compound; symmetry; case; theory; remark; surface energy [J/m2]; experiment
InGaSb2; P3m1; (11-20) surface, 6.7 Å film; r2SCAN+rVV10; doubtful: it includes the strain energy of another functional's geometry; 0.5; -
alpha-quartz silicon dioxide(0001); P3₂21, trigonal; thickness t = 5.5 Å; WC; doubtful: it includes the strain energy of another functional's geometry; 2.3; SiO2 (quartz, P3121): mean surface energy 0.78 J/m² (powder)
indium(II) selenide(010); Pnnm, orthorhombic; thickness t = 16.6 Å; DFT (PBEsol); -; 0.6; -
RuCuBC(010); Amm2, orthorhombic; thickness t = 5.3 Å; r2SCAN meta-GGA; doubtful: it includes the strain energy of another functional's geometry; 1.8; -
YInN2; P4/mmm; (110) surface, 4.8 Å film; DFT (PBEsol); doubtful: it includes the strain energy of another functional's geometry; 0.9; -
PdNiGeSi(010); Pmn2₁, orthorhombic; thickness t = 17.1 Å; PBE+D2; doubtful: it includes the strain energy of another functional's geometry; 1.9; -
HfZrO4; Cmmm; (010) surface, 10.4 Å film; MACE-MPA-0 (machine-learned potential); -; 0.9; -
InGaAlAs₃(010); Imm2, orthorhombic; thickness t = 4.1 Å; PET-OMat-S (machine-learned potential); -; 0.5; -
Lu2Si2O7; C2/m; (110) surface, 5.3 Å film; DFT (PBE); doubtful: it includes the strain energy of another functional's geometry; 1.0; -
Sn₂GeSeTe₂(112̄0); P3m1, trigonal; thickness t = 4.3 Å; revTPSS; doubtful: it includes the strain energy of another functional's geometry; 0.2; -
LiSr₂Ge₃(010); Pnnm, orthorhombic; thickness t = 11.7 Å; PET-OMat-S (machine-learned potential); -; 0.3; -
NbRu₂Al(110); P4/mmm, tetragonal; thickness t = 8.7 Å; DFT (PBEsol); doubtful: it includes the strain energy of another functional's geometry; 2.5; -